HfNbN₂ (hafnium niobium nitride) (space group P4/mmm, #123)
functional: MACE-MPA-0 (machine-learned potential)
K0: 294 GPa

AlSb (aluminum antimonide) (space group F-43m, #216)
functional: DFT (PBEsol)
K0: 54 GPa
measured: bulk modulus = 58.2 GPa (zincblende)

Cs2PbSnCl6 (space group P4/m)
functional: PET-OMat-S+D3(BJ) (machine-learned potential)
K0: 23 GPa

ordered Ge₀.₃₇₅Si₀.₆₂₅ (space group Pmm2, #25)
functional: DFT (PBEsol)
K0: 84 GPa